Computed values

compound	system	method	remark	result
pair of neutral Ag and Re atoms in vacuum	lowest state found, E(AB) − E(A) − E(B)	scalar-relativistic ωB97M-V	not checked against measurements	interaction energy (0.4 Å apart) 7889.4 eV; interaction energy (0.45 Å apart) 5449.6 eV; interaction energy (0.5 Å apart) 3862.3 eV; interaction energy (0.6 Å apart) 2093.8 eV; interaction energy (0.7 Å apart) 1199.4 eV; interaction energy (0.8 Å apart) 699.7 eV
pair of neutral Ne and I atoms in vacuum	lowest state found, E(AB) − E(A) − E(B)	scalar-relativistic r²SCAN	not checked against measurements	interaction energy (0.5 Å apart) 1030.8 eV; interaction energy (0.6 Å apart) 595.4 eV; interaction energy (0.7 Å apart) 368.9 eV; interaction energy (0.8 Å apart) 233.9 eV; interaction energy (0.9 Å apart) 146.1 eV; interaction energy (1 Å apart) 91.15 eV
an isolated pair of neutral Cr and Co atoms	lowest electronic state found, relative to the separate atoms	scalar-relativistic r²SCAN	not checked against measurements; r2SCAN's free Co atom has a configuration that isn't the lowest in CCSD(T)	interaction energy (1.4 Å apart) 5.059 eV; interaction energy (1.5 Å apart) 2.653 eV; interaction energy (1.6 Å apart) 1.325 eV; interaction energy (1.8 Å apart) -0.064 eV; interaction energy (2 Å apart) -0.919 eV
an isolated pair of neutral Ca and Lu atoms	lowest electronic state found, relative to the separate atoms	scalar-relativistic PBE0	not checked against measurements	interaction energy (0.3 Å apart) 8142.6 eV; interaction energy (0.35 Å apart) 5420.1 eV; interaction energy (0.4 Å apart) 3723.1 eV; interaction energy (0.45 Å apart) 2595.6 eV; interaction energy (0.5 Å apart) 1847.7 eV; interaction energy (0.6 Å apart) 1007.1 eV
pair of neutral K and La atoms in vacuum	lowest state found, E(AB) − E(A) − E(B)	scalar-relativistic ωB97M-V	not checked against measurements	interaction energy (0.6 Å apart) 1021.7 eV; interaction energy (0.7 Å apart) 612.7 eV; interaction energy (0.8 Å apart) 393.6 eV; interaction energy (0.9 Å apart) 265.0 eV; interaction energy (1 Å apart) 182.2 eV; interaction energy (1.1 Å apart) 124.4 eV
pair of neutral He and As atoms in vacuum	lowest state found, E(AB) − E(A) − E(B)	scalar-relativistic Hartree-Fock	not checked against measurements	interaction energy (0.3 Å apart) 554.3 eV; interaction energy (0.35 Å apart) 385.3 eV; interaction energy (0.4 Å apart) 280.4 eV; interaction energy (0.45 Å apart) 210.9 eV; interaction energy (0.5 Å apart) 161.7 eV; interaction energy (0.6 Å apart) 96.90 eV
pair of neutral Br and Tc atoms in vacuum	lowest state found, E(AB) − E(A) − E(B)	scalar-relativistic MP2	not checked against measurements	interaction energy (0.45 Å apart) 3180.6 eV; interaction energy (0.5 Å apart) 2269.8 eV; interaction energy (0.6 Å apart) 1218.1 eV; interaction energy (0.7 Å apart) 715.0 eV; interaction energy (0.8 Å apart) 444.7 eV; interaction energy (0.9 Å apart) 282.8 eV
pair of neutral Zr and Hg atoms in vacuum	lowest state found, E(AB) − E(A) − E(B)	scalar-relativistic Hartree-Fock	not checked against measurements	interaction energy (0.8 Å apart) 711.6 eV; interaction energy (0.9 Å apart) 433.7 eV; interaction energy (1 Å apart) 271.1 eV; interaction energy (1.1 Å apart) 174.0 eV; interaction energy (1.2 Å apart) 114.3 eV; interaction energy (1.3 Å apart) 76.59 eV
an isolated pair of neutral Ge and As atoms	lowest electronic state found, relative to the separate atoms	scalar-relativistic PBE0	not checked against measurements	interaction energy (2 Å apart) -2.527 eV
pair of neutral Al and In atoms in vacuum	lowest state found, E(AB) − E(A) − E(B)	scalar-relativistic PBE0	not checked against measurements	interaction energy (0.5 Å apart) 1200.1 eV; interaction energy (0.6 Å apart) 692.1 eV; interaction energy (0.7 Å apart) 428.7 eV; interaction energy (0.8 Å apart) 273.8 eV; interaction energy (0.9 Å apart) 170.2 eV; interaction energy (1 Å apart) 106.8 eV
pair of neutral Lu and Au atoms in vacuum	lowest state found, E(AB) − E(A) − E(B)	scalar-relativistic ωB97M-V	not checked against measurements	interaction energy (1.6 Å apart) 17.74 eV; interaction energy (1.8 Å apart) 5.659 eV; interaction energy (2 Å apart) 0.307 eV; interaction energy (2.2 Å apart) -2.066 eV
pair of neutral Xe and Lu atoms in vacuum	lowest state found, E(AB) − E(A) − E(B)	scalar-relativistic r²SCAN	not checked against measurements	interaction energy (2.6 Å apart) 1.199 eV; interaction energy (2.8 Å apart) 0.631 eV; interaction energy (3 Å apart) 0.335 eV; interaction energy (3.25 Å apart) 0.150 eV; interaction energy (3.5 Å apart) 0.061 eV; interaction energy (3.75 Å apart) 0.017 eV
pair of neutral Y and Nb atoms in vacuum	lowest state found, E(AB) − E(A) − E(B)	scalar-relativistic PBE0	not checked against measurements	interaction energy (1.4 Å apart) 30.72 eV; interaction energy (1.5 Å apart) 18.20 eV; interaction energy (1.6 Å apart) 10.11 eV; interaction energy (1.8 Å apart) 1.966 eV; interaction energy (2 Å apart) -0.786 eV; interaction energy (2.2 Å apart) -1.679 eV
pair of neutral La and Pt atoms in vacuum	lowest state found, E(AB) − E(A) − E(B)	scalar-relativistic r²SCAN	not checked against measurements; r2SCAN's free La atom has a configuration that isn't the lowest in ωB97M-V; lacks spin-orbit coupling, which matters here	interaction energy (1.2 Å apart) 123.4 eV; interaction energy (1.3 Å apart) 75.16 eV; interaction energy (1.4 Å apart) 44.85 eV; interaction energy (1.5 Å apart) 25.60 eV; interaction energy (1.6 Å apart) 13.34 eV; interaction energy (1.8 Å apart) 0.388 eV
an isolated pair of neutral Se and Ta atoms	lowest electronic state found, relative to the separate atoms	scalar-relativistic LDA	not checked against measurements; lacks spin-orbit coupling, which matters here	interaction energy (1 Å apart) 188.7 eV; interaction energy (1.1 Å apart) 119.2 eV; interaction energy (1.2 Å apart) 76.07 eV; interaction energy (1.3 Å apart) 47.66 eV; interaction energy (1.4 Å apart) 28.93 eV; interaction energy (1.5 Å apart) 15.96 eV
pair of neutral Ca and Te atoms in vacuum	lowest state found, E(AB) − E(A) − E(B)	scalar-relativistic CCSD(T)	not checked against measurements	interaction energy (0.6 Å apart) 1040.4 eV; interaction energy (0.7 Å apart) 619.1 eV; interaction energy (0.8 Å apart) 393.4 eV; interaction energy (0.9 Å apart) 261.8 eV; interaction energy (1 Å apart) 179.5 eV; interaction energy (1.1 Å apart) 124.2 eV